Simulation summary

| Formula | Symmetry | Case | Theory | Remark | Result |
|---|---|---|---|---|---|
| tetragonal Fe4CoAl intermetallic | P4/mmm | Al_Fe^0 defect (14-fold site), 24-atom cell | r²SCAN+rVV10 | - | D(E) averaged from about 0.4 eV below to about 0.4 eV above EF 0.551 states/eV per atom; spin polarization ratio near the Fermi energy -44.01 %; net μ_spin per cell 44.8 μB; maximum atom-resolved spin moment 2.892 μB |
| tetragonal Ca4MgGa3 intermetallic | P4/mmm | - | r²SCAN-L | - | D(E) averaged from about 0.4 eV below to about 0.4 eV above EF 0.471 states/eV per atom |
| RuIr3 | P4/mmm | neutral Ir vacancy (next to 12 Ir), 32-atom cell | DFT (LDA) | - | D(E) averaged from about 0.4 eV below to about 0.4 eV above EF 0.948 states/eV per atom |
| VTa2NbC4 | R-3m | Cr substituting for Nb, 1 in 4 | DFT-PBEsol | - | D(E) averaged from about 0.4 eV below to about 0.4 eV above EF 0.387 states/eV per atom; spin polarization ratio near the Fermi energy -2.86 %; maximum atom-resolved spin moment 1.378 μB |
| orthorhombic Ru2CoAl3 intermetallic | Fmmm | - | DFT-HSE06 | doubtful | D(E) averaged from about 0.4 eV below to about 0.4 eV above EF 0.309 states/eV per atom |
| orthorhombic SrMgInAl2 intermetallic | Imm2 | Mg_Al^0 defect (8-fold site), 25-atom cell | DFT-HSE06 | - | D(E) averaged from about 0.4 eV below to about 0.4 eV above EF 0.248 states/eV per atom |
| rhombohedral tantalum titanium carbide Ta2Ti3C5 | R-3m | Vac_Ti^0 defect (site 2 of 2), 40-atom cell | DFT (LDA) | - | D(E) averaged from about 0.4 eV below to about 0.4 eV above EF 0.274 states/eV per atom |
| tetragonal hafnium nickel germanide Hf8Ni3Ge | P422 | - | DFT-r2SCAN | doubtful | D(E) averaged from about 0.4 eV below to about 0.4 eV above EF 1.060 states/eV per atom |
| Zr5S8 | R-3m | Te substituting for S (4-fold site), 1 in 32 | DFT-HSE06 | doubtful: the cells may differ in a second way, such as a distortion that only some of them made, so their differences needn't come from the stated change | D(E) averaged from about 0.4 eV below to about 0.4 eV above EF 0.276 states/eV per atom |
| A15 Cr3Si | - | - | optB88-vdW | - | D(E) averaged from about 0.4 eV below to about 0.4 eV above EF 0.698 states/eV per atom |
| tetragonal Sc2RuZn2 intermetallic | I4/mmm | In_Zn defect, 1 in 10 | r²SCAN-L | - | D(E) averaged from about 0.4 eV below to about 0.4 eV above EF 0.418 states/eV per atom |
| tetragonal Sr14CaMg intermetallic | P4/mmm | Mg_Sr^0 defect (site 3 of 5), 32-atom cell | DFT-r2SCAN | - | D(E) averaged from about 0.4 eV below to about 0.4 eV above EF 1.194 states/eV per atom |
| Mo2AlN | P63/mmc | - | DFT-PBEsol | - | D(E) averaged from about 0.4 eV below to about 0.4 eV above EF 0.702 states/eV per atom |
| tetragonal cobalt zirconium silicide Co2ZrSi2 | I4/mmm | In_Si defect, 1 in 10 | optB88-vdW | - | D(E) averaged from about 0.4 eV below to about 0.4 eV above EF 0.624 states/eV per atom |
| orthorhombic ZrI2Cl | Amm2 | Te_I defect (site 2 of 3), 1 in 16 | rVV10 | - | D(E) averaged from about 0.4 eV below to about 0.4 eV above EF 0.431 states/eV per atom |
| hexagonal MgAg6Bi intermetallic | P-6m2 | Vac_Ag^0 defect (site 2 of 2), 24-atom cell | DFT-PBEsol | - | D(E) averaged from about 0.4 eV below to about 0.4 eV above EF 0.328 states/eV per atom |